Simulation summary

| Crystal | Symmetry | Case | Method | Computed bandgap energy [eV] |
|---|---|---|---|---|
| Cr2CoB2 | P4/mbm | (101) surface, 5.2 Å film | PBEsol+DMFT | 0.00 |
| Au4InSn2 | Pbam | (010) surface, 15.6 Å film | HSE | 0.00 |
| monoclinic In2Sb4Te9 | No. 8 | two-dimensional (2D) nanosheet, N = 2 layers | HSE06+D3 | 0.67 |
| Sc2PdSi2 (scandium palladium silicide) | - | (100) slab, approximately 13 Å thick, indexed in the unit cell of the ordered structure | MS1 | 0.00 |